DFT results

Na3 O4 V1 (space group I-42m, no. 121), at 4 GPa; PBEsol; theoretical minimum vertical band gap: 4.140 eV
Ge1 Si2 (space group P3m1, no. 156), uniaxially strained by -1% along [0001]; PBEsol; mean lateral strain ε_lat: 0.175 %